First-principles data

Calculations on Ni2RuSe6 [Pca21] with r²SCAN yield a formation energy of -0.4 eV/atom.